Simulation summary

Ga2SrS4 (Cccm), neutral vacancy on the strontium sublattice (V_Sr), Sr-rich conditions / DFT-r2SCAN / ΔM_net 0.0 μ_B
β-Si3N4, boron-titanium pair (B_Si–Ti_Si) / DFT-HSE06 / E_bind (Fermi energy at the valence band edge, positive = bound) 0.20 eV / E_bind (Fermi energy at mid-gap, positive = bound) 0.22 eV / E_bind (Fermi energy at the conduction band edge, positive = bound) -0.65 eV / E_bind (neutral defects, positive = bound) 0.20 eV
PtNbB (Cmcm), (110) facet, terminated by half a plane of Pt, with Nb beneath / DFT-r2SCAN / workfunction 4.44 eV
ZnCa2O3 (Cmc21), electron trapped by its own lattice distortion / DFT-r2SCAN (remark: no self-trapped carrier was found) / EST 0.00 eV
MoCr2MnAl2 (P4mm) / DFT-r2SCAN / dNN(Cr–Cr) 2.53 Å / shortest Mo–Mn distance 2.59 Å / shortest Mn–Al distance 2.61 Å / shortest Mo–Al distance 2.68 Å
Mg0.25Mn0.75CuSb (F-43m), disordered solid solution / DFT-r2SCAN / volume 19.0 A^3/atom
In3AgP2Te2 (P-4m2), (001) facet, terminated by half a plane of Ag, with Te beneath / r²SCAN+rVV10 / mean tensile surface stress (τ11 + τ22)/2 -0.2 N/m
Al16Pt7Ti6 (Fm-3m), (110) facet, terminated by Ti (out of Ti2Al2), with Ti2Pt3Al8, Ti2Al2 and 2 Al beneath / DFT-r2SCAN / workfunction 4.47 eV